Simulation summary

formula; symmetry; theory; result
Hf₃Zr₂Mn; #65; r²SCAN; "nearest-neighbour bond length d(Hf–Mn) 2.58 Å; nearest-neighbour bond length d(Hf–Zr) 3.06 Å"
KNbBr6; F-43m; r²SCAN+rVV10; "conduction-band density-of-states effective mass 6.1 m₀; conduction band effective density of states Nc at 300 K 3.8e+20 cm^-3; splitting between the lowest and second-lowest conduction bands 0.00 eV; hole effective mass 1.5 m₀; hole density-of-states effective mass 6.5 m₀; hole effective density of states (Nv) at 300 K 4.2e+20 cm^-3"
BaPtZnSn2; P4/nmm; r²SCAN; "ε2^inter(3 eV) 12; ε2^inter(5 eV) 6.9"
Pt₅Cu₄Al; #123; r²SCAN; "ε2^inter(3 eV) 11; ε2^inter(5 eV) 5.5"